Calculated properties

| Crystal | Case | Method | Remark | Result |
|---|---|---|---|---|
| CoSi2 growth by thermal ALD from cobalt N,N'-dimethylacetamidinate, Co(Me-amd)2, and then SiH3N(CH3)2 on silicon-terminated CoSi2(111) | doses: 10 Pa for 2 s then 100 Pa for 10 s, with 5 s purges, Me-amd: N,N'-dimethylacetamidinate | a mean-field microkinetic model on optB88-vdW//rev-vdW-DF2 (worse than guessing on published processes) | this model missed its lab check; growth from the precursor alone may be false; the precursor already loosens a ligand as it lands; the model has no sink for the precursor's carbon, so any that stays limits growth; self-limited growth, with solid C favoured; the amount may depend on the film's assumed reach | net per-cycle Co growth at 200 °C 11 atoms/nm²; net per-cycle Si growth at 200 °C 22 atoms/nm² |
| thermal ALD of CoSi on Co/Si-terminated CoSi(100) using the pulse sequence Co(acac)2/Si2Cl6/H2 | doses: 10 Pa for 2 s then 100 Pa for 10 s then 100 Pa for 10 s, with 5 s purges, acac: acetylacetonate | a mean-field microkinetic model on optB88-vdW//rev-vdW-DF2 (worse than guessing on published processes) | this model missed its lab check; growth from the precursor alone may be false; the model has no sink for the precursor's carbon, so any that stays limits growth; some by-products' volatility is assumed; no growth of CoSi, with solid SiO2 favoured; that may be false, as this functional puts deposition too far uphill; not yet steady | net per-cycle Co growth at 100 °C 0.018 atoms/nm²; net per-cycle Si growth at 100 °C 0.015 atoms/nm² |